Computed values

## Y2SiS (P4/mmm)
DFT (r2SCAN) results
remark: without LO-TO splitting
highest Γ-point phonon frequency: 306 cm⁻¹